Within G₀W₀@r2SCAN, FeSi2 (space group Cmce) (start: r²SCAN) is found to have a minimum direct G0W0 band gap (r2SCAN starting point) of 1.07 eV and an offset of the smallest direct gap above the band gap in G0W0 starting from r2SCAN of 0.05 eV. Experimentally, it has a smallest direct gap of 0.85 eV (β).